r²SCAN+rVV10 gives the etch step (*Ge)2Ge(OH)2 + H2O(g) + H2O(g) → (*Ge)Ge(OH)3 + *GeH + H2O(g) (H2O breaking the Ge-Ge back bond, with a second H2O as the proton's relay; once the site has reacted with 1 H2O) on Ge(111) surface with each topmost Ge atom bonded to one H atom (1.25 nm² surface cell) an equilibrium length of the product's new Ge-O bond of 1.78 Å and an equilibrium length of the product's new Ge-H bond of 1.53 Å.